Simulation summary

Compound; Space group; Theory; Remark; Magnetic moment [μB/atom]
Tm2GeS; R-3m, no. 166; r2SCAN; 4f moments left out; 0.0